Formula, Symmetry, Case, Method, Remark, "Mean distance from P to 2 P neighbours (for the defect's P, 64-site cell, one k-point) [Å]"
zinc-blende gallium monophosphide, F-43m, "native phosphorus interstitial, Cs-symmetric defect, net charge +1", RPBE at r²SCAN's lattice, further local modes may be missing, 2.201